amorphous InGaZnO4 of low density (5.24 g/cm³), Zn atom (bonded to 4 O; 2.66 Å from the defect) at interstitial H (charge -1; as H on metal; nearest metals Ga at 1.6 Å, Ga at 1.8 Å, Ga at 2.6 Å, Zn at 2.7 Å and Zn at 3.4 Å) by r²SCAN (remark: not checked against measurements; a learned potential made the glass; usually not the lowest form at this charge; without the cell's charged background, about 0.2 eV higher per unit of positive charge; with the core hole its sign may differ) => initial-state Zn 1s binding energy relative to the average for zinc in the defect-free film 0.15 eV, initial-state zinc 1s core-electron binding energy minus that of the same atom without the defect -0.11 eV